r2SCAN gives inverse perovskite Sr<sub>3</sub>SnO (-3% (001) biaxial strain, out-of-plane dimension fixed) a calculated band gap of 0.0 eV. As measured, ZrSSe (P-3m1) has a band gap of 1.46 eV (single crystal, n-type, approximate). optB86b-vdW predicts that orthorhombic ZrSSe in #31 has a calculated band gap of 0.7 eV. HSE06 gives Na2SnH5F in I4mm a calculated band gap of 1.3 eV. PBEsol gives tetragonal ordered Sr<sub>0.5</sub>Ca<sub>0.5</sub>Cu<sub>2</sub>O<sub>2</sub> in #119 (shear strain of +6.75% between the [100] and [001] directions) a calculated band gap of 1.4 eV.